Calculated properties

| compound | symmetry | functional | result | observed |
|---|---|---|---|---|
| ZnC$_{2}$ (zinc carbide) | P-3m1 | r²SCAN+rVV10 | theoretical density 4.34 g/cm³; crystal binding energy relative to isolated atoms 5.64 eV per atom; D(E$_{F}$) 0.09 per eV per atom | - |
| HfLuRh$_{2}$ | Fm-3m | r2SCAN meta-GGA | theoretical density 13.00 g/cm³; signed distance to the hull of all other phases (positive above) 51 meV atom⁻¹; D(E$_{F}$) 0.76 per eV per atom | - |
| Tl$_{2}$Se$_{3}$ (dithallium triselenide) | C2/c | r2SCAN meta-GGA | theoretical density 7.43 g/cm³; signed distance to the hull of all other phases (positive above) 39 meV atom⁻¹; crystal binding energy relative to isolated atoms 2.61 eV per atom | - |
| Cs$_{2}$H$_{3}$LiO$_{3}$ | P-62m | r2SCAN meta-GGA | theoretical density 3.45 g/cm³; crystal binding energy relative to isolated atoms 3.42 eV per atom | - |
| Ga$_{2}$Mg | Imma | r2SCAN meta-GGA | theoretical density 4.91 g/cm³; signed distance to the hull of all other phases (positive above) 40 meV atom⁻¹; crystal binding energy relative to isolated atoms 2.57 eV per atom; D(E$_{F}$) 0.32 per eV per atom | - |
| Ca2GaSiC6 | P-6m2 | r2SCAN meta-GGA | theoretical density 3.02 g/cm³; crystal binding energy relative to isolated atoms 5.97 eV per atom; D(E$_{F}$) 0.19 per eV per atom | - |
| AgCuS$_{4}$Sb$_{2}$ | Pmn2$_{1}$ | r²SCAN+rVV10 | theoretical density 5.16 g/cm³; signed distance to the hull of all other phases (positive above) 16 meV atom⁻¹ | - |
| AsMgRh | F-43m | r2SCAN meta-GGA | theoretical density 6.41 g/cm³; signed distance to the hull of all other phases (positive above) 231 meV atom⁻¹; crystal binding energy relative to isolated atoms 3.82 eV per atom; D(E$_{F}$) 0.62 per eV per atom | - |
| Be$_{4}$P$_{4}$Sc | P-3m1 | r2SCAN meta-GGA | theoretical density 2.57 g/cm³; signed distance to the hull of all other phases (positive above) 76 meV atom⁻¹; crystal binding energy relative to isolated atoms 4.22 eV per atom; D(E$_{F}$) 0.20 per eV per atom | - |
| Cs$_{3}$GaO$_{6}$W | P2/m | r2SCAN meta-GGA | theoretical density 5.11 g/cm³; signed distance to the hull of all other phases (positive above) 32 meV atom⁻¹; crystal binding energy relative to isolated atoms 4.92 eV per atom | - |
| AgCl$_{5}$Li$_{2}$Na$_{2}$ | Immm | r²SCAN+rVV10 | theoretical density 2.95 g/cm³; signed distance to the hull of all other phases (positive above) 18 meV atom⁻¹; crystal binding energy relative to isolated atoms 3.35 eV per atom | - |
| BiLiSr$_{2}$ | Fm-3m | HSE06 hybrid DFT | theoretical density 4.72 g/cm³ | - |
| Pr3Nb2N6 | I4/mmm | r2SCAN meta-GGA | theoretical density 7.01 g/cm³; signed distance to the hull of all other phases (positive above) -143 meV atom⁻¹; D(E$_{F}$) 0.14 per eV per atom | - |
| TlIO$_{3}$ (thallium iodate) | R3m | r²SCAN+rVV10 | theoretical density 7.08 g/cm³; signed distance to the hull of all other phases (positive above) -3 meV atom⁻¹; crystal binding energy relative to isolated atoms 3.08 eV per atom | density = 6.8 g/cm³ (trigonal) |
| As$_{4}$Na$_{3}$Pd$_{4}$ | Pmmm | r2SCAN meta-GGA | theoretical density 6.08 g/cm³; signed distance to the hull of all other phases (positive above) 65 meV atom⁻¹; crystal binding energy relative to isolated atoms 3.29 eV per atom; D(E$_{F}$) 0.61 per eV per atom | - |
| CsCuMgTe$_{2}$ | P2/m | r²SCAN+rVV10 | theoretical density 5.10 g/cm³; crystal binding energy relative to isolated atoms 3.23 eV per atom | - |
| AgLuS$_{2}$ | I4$_{1}$md | r²SCAN+rVV10 | theoretical density 6.97 g/cm³; crystal binding energy relative to isolated atoms 4.98 eV per atom | - |
| LaOsSi | P2$_{1}$3 | r2SCAN meta-GGA | theoretical density 8.91 g/cm³; signed distance to the hull of all other phases (positive above) 163 meV atom⁻¹; crystal binding energy relative to isolated atoms 6.12 eV per atom; D(E$_{F}$) 0.93 per eV per atom | - |
| Co$_{2}$Sn$_{3}$Te$_{3}$ | R-3 | r2SCAN meta-GGA | theoretical density 7.41 g/cm³; signed distance to the hull of all other phases (positive above) 28 meV atom⁻¹; crystal binding energy relative to isolated atoms 3.44 eV per atom | CoSn1.5Te1.5 (alloy, trigonal, R-3): density = 7.5 g/cm³ (calculated from X-ray cell) |
| Ag$_{2}$CuY$_{2}$ | I4/mmm | r2SCAN meta-GGA | theoretical density 7.19 g/cm³; signed distance to the hull of all other phases (positive above) 47 meV atom⁻¹; crystal binding energy relative to isolated atoms 3.83 eV per atom; D(E$_{F}$) 0.70 per eV per atom | - |
| Li2SnGeS4 | Cm | r²SCAN+rVV10 | theoretical density 3.28 g/cm³; crystal binding energy relative to isolated atoms 3.77 eV per atom | - |
| In$_{2}$LiPd | Fm-3m | r2SCAN meta-GGA | theoretical density 8.10 g/cm³; signed distance to the hull of all other phases (positive above) 7 meV atom⁻¹; crystal binding energy relative to isolated atoms 3.13 eV per atom; D(E$_{F}$) 0.25 per eV per atom | - |
| Pb$_{2}$Pd$_{3}$Se$_{2}$ | R-3m | r²SCAN+rVV10 | theoretical density 9.96 g/cm³; signed distance to the hull of all other phases (positive above) 7 meV atom⁻¹; crystal binding energy relative to isolated atoms 4.02 eV per atom; D(E$_{F}$) 0.41 per eV per atom | Pb2Pd3Se2 (phase not stated): density = 9.89 g/cm³ (experimental density) |
| GeH$_{4}$N$_{2}$ | Cmc2$_{1}$ | r2SCAN meta-GGA | theoretical density 2.54 g/cm³; signed distance to the hull of all other phases (positive above) 66 meV atom⁻¹; crystal binding energy relative to isolated atoms 3.48 eV per atom | - |